Computed values

a-InGaZnO4 (low density, 5.53 g/cc), In atom (bonded to 5 O at 2.05 to 2.43 Å), defect-free, melt-quenched sample 4 by HSE06 on r2SCAN geometries (remark: such values missed their lab check, which had only other elements; a learned potential made the glass) => quadrupole coupling C_Q of ¹¹⁵In -222 MHz